When Fe3BO6 (Pnma) is calculated with r²SCAN+U, the max. atomic moment is 3.89 μ_B, the magnetization is 0.00 T and the energy advantage of parallel spin alignment over the best alternative arrangement is -199 meV per magnetic atom.
When SmTiO2N (Pmn21) is calculated with HSE06 hybrid DFT (remark: 4f levels left out), the calculated minimum vertical gap between the valence and conduction bands is 2.76 eV.
When a (131) slab of Sc2NiGe6 (Cmmm) (spin-restricted) is calculated with r2SCAN meta-GGA, the specific surface energy is 1.1 J m⁻².
We ran r2SCAN meta-GGA on CaBi4Si3O13 (P63) and found that its D_calc is 6.82 g/cm^3, its formation energy ΔEcp relative to the most competing phases is 9 meV per atom and its E_coh is 5.25 eV atom⁻¹.
We ran r2SCAN meta-GGA on TaCoZn2 (F-43m) and found that its E_form is 0.0 eV atom⁻¹.
When a neutral N-site vacancy (V_N) in MgSc4HfN6 (C2/m) (N-rich) is calculated with r2SCAN meta-GGA, the formation energy is 3.5 eV.
When SrNdGaO4 (P21/c) is calculated with r2SCAN meta-GGA, the D_calc is 6.08 g/cm^3 and the formation energy ΔEcp relative to the most competing phases is 3 meV per atom.
We ran r²SCAN+rVV10 on K4SiSe2S2 (P21212) and found that its magnetic moment is 0.0 μ_B/atom.